Calculated properties

| Formula | Symmetry | System | Theory | Remark | CBM effective mass [m_e] |
|---|---|---|---|---|---|
| HfAg3F7 | No. 160 | - | DFT-r2SCAN | - | 0.61 |
| Zr2SnS2Se4 | P3m1 | - | HSE06+D3(BJ) | - | 0.46 |
| Al2In3B3P8 | No. 16 | biaxially strained by +2% in the (010) plane | DFT-PBEsol | doubtful | 0.34 |
| oxygen (O) | No. 12 | at 1.5 gigapascals | DFT-r2SCAN | doubtful | 1.24 |